DFT results

Rb4NbInP4 (I222), temperature: 900, bands: hse06, carriers: holes, doping: 19 by AMSET without the carriers' screening of phonons (r2SCAN's bands fitted to HSE06's, with spin-orbit coupling) → μh (AMSET, 900 K) 1 cm²/Vs, hole mobility μh at 900 K along the second-highest-mobility axis (AMSET) 1 cm²/Vs, polar optical phonon (POP) fraction of intrinsic hole scattering at 900 K 95 %, 1/τ_POP (holes, pure crystal, 900 K) 861.0 per ps, hole mobility at p = 10¹⁹ cm⁻³ and 900 K (AMSET) 1 cm²/Vs, electrical conductivity σ computed with AMSET for 10¹⁹ cm⁻³ hole doping at 900 K 2 S/cm
InNb4O6 (P4/mmm) by r2SCAN → V/N 13.1 Å³ per atom
Li3SrNiBi5 (C2/m) by r2SCAN, for the best-conducting or the mean polarisation → ħω_p of the lowest plasmon (most conductive polarisation or polarisation average) 12.97 eV
CdGa2SnP4 (P-42m) by r2SCAN → E_form -0.31 eV/atom
W3Mo3S20 (Pm) by r2SCAN → ion-clamped dielectric constant (r²SCAN) 8.25
Ta2W2FeB4 (C2/m) by r2SCAN → max. atomic moment 1.88 μB, magnetisation μ0M 0.23 T, magnitude of the spin polarisation P at the Fermi energy 25 %, ferromagnetic stabilization energy relative to the lowest competing magnetic order 7 meV per magnetic atom
NaLi3Be2F8 (Pmma) by r2SCAN → V/N 9.9 Å³ per atom
Rb3CuO2F2 (Pmma) by r2SCAN+rVV10 → E_form -1.94 eV/atom